Calculated properties

Compound & Symmetry & Case & Theory & Remark & Result \\
\hline
MgZnSe2 & P-4m2 & Gd on Mg's site, an ordered alloy, with chemical potentials relative to the elements of 0 eV for Gd and 0 eV for Mg & r²SCAN+rVV10 with HSE06 band edges + a hydrogenic model with r²SCAN's band mass & the guest's 4f shell is frozen; not checked against measurements & formation energy at the VBM for charge state 0 0.61 eV \\
HZO & P2$_1$, monoclinic & point defect $\mathrm{Zn_{Hf}}$, alloy with ordered site occupancies, growth conditions best suited to forming the defect, μ_Zn − μ_Zn(elemental) = -2.18 eV, μ_Hf − μ_Hf(elemental) = -9.21 eV & r²SCAN with HSE06 band edges & not checked against measurements & formation energy at the VBM for charge state +2 1.50 eV; formation energy at the VBM for charge state +1 2.92 eV \\
Aurivillius-phase strontium bismuth tantalate & Cmc2$_1$, orthorhombic & point defect $\mathrm{Pt_{Ta}}$, μ$_i$ = μ$_i$(pure element) for every species & HSE & an unsure finite-size correction; a hybrid suits this metal reservoir poorly; not checked against measurements & formation energy at the VBM for charge state +5 7.72 eV \\
antiferroelectric PZO & - & point defect $\mathrm{Co_{Pb}}$, Wyckoff 4g site, 4 O neighbours at a mean 2.50 Å, under the growth conditions most favourable to it, Δμ_Co = 0 eV, Δμ_Pb = -0.06 eV & r²SCAN with HSE06 band edges & not checked against measurements & formation energy at the VBM for charge state -2 7.12 eV; formation energy at the VBM for charge state -3 10.53 eV; formation energy with the Fermi level at midgap 1.41 eV \\
tungsten(VI) oxide & P2$_1$/c, monoclinic & point defect $\mathrm{Ir_{W}}$, under the most favourable growth conditions for the dopant, Δμ_Ir = -0.66 eV and Δμ_W = -5.96 eV relative to the elemental phases & r²SCAN with HSE06 band edges & not checked against measurements & formation energy at the VBM for charge state -3 8.51 eV; formation energy with the Fermi level at midgap 2.31 eV \\
Al$_7$BN$_8$ & Cm, monoclinic & point defect $\mathrm{C_{N}}$, ordered alloy, 2a site coordinated by 1 B and 3 Al at an average distance of 1.83 Å, chemical potentials set to those of the pure elements & HSE & an unsure finite-size correction; not checked against measurements & formation energy at the VBM for charge state +5 0.46 eV \\
Zn$_7$MgSe$_8$ & F-43m, cubic & point defect $\mathrm{Fe_{Zn}}$, ordered alloy, 24g site, 4 Se nearest neighbours at a mean 2.46 Å, under the growth conditions most favourable to the defect, Δμ_Fe = 0 eV, Δμ_Zn = -0.87 eV & r²SCAN with HSE06 band edges & not checked against measurements & formation energy at the VBM for charge state +1 -0.52 eV; formation energy at the VBM for charge state 0 0.31 eV; formation energy at the VBM for charge state -1 2.85 eV; formation energy with the Fermi level at midgap 0.31 eV \\
alpha-TeO2 & P41212 & Mn on Te's site, with the pure elements as reservoirs & HSE & a hybrid suits this metal reservoir poorly; not checked against measurements & formation energy at the VBM for charge state -2 1.98 eV \\